First-principles data

## B8 AlP, Ge<sub>Al</sub>, 1 in 36
PET-MAD-S 1.6 (machine-learned potential) results
substitutional energy: 1.67 eV

## Cd<sub>4</sub>HgSSe<sub>4</sub> (Imm2, #44), neutral Va<sub>Se</sub> (site 3 of 4), 30-atom cell, from the pure elements
r2SCAN+rVV10 results
E<sub>f</sub>: 2.91 eV